Computed values

| formula | space group | system | theory | remark | result |
|---|---|---|---|---|---|
| (101) Hf2Ti4In2C surface | I4/mmm | 19.6 Å thin film | r²SCAN | doubtful: the cells may differ in a second way, such as a distortion that only some of them made, so their differences needn't come from the stated change | surface energy 1.72 J/m2 |
| SnTaNbO6 | Cm | - | WC | - | computed smallest direct gap 2.758 eV |
| SrMg2Ag | Cmcm | (001) surface, 16.9 Å film | WC | doubtful: it includes the strain energy of another functional's geometry | surface energy 0.78 J/m2 |
| CoPtF6 | R-3 | - | r2SCAN+rVV10 | - | net moment 0.38 μB/atom |